Computed values

Cr2I2ClBr3, sheet, +1% biaxial strain in its plane | hybrid DFT (HSE06) | magnetic moment per atom: 0.75 Bohr magnetons per atom
tetragonal CuSmYO4 (No. 107), at the lattice parameters of LaSmCuO4 | DFT (PBE) | magnetic moment per atom: 0.70 Bohr magnetons per atom
monoclinic Ti2NiAs2O10 (No. 14) | PBE+U | magnetic moment per atom: 0.13 Bohr magnetons per atom
orthorhombic Fe3Mo3ZrGe6 (No. 35), +3.6% shear, axes [010] and [100] | DFT (PBE) (remark: not the ground state) | magnetic moment per atom: 0.54 Bohr magnetons per atom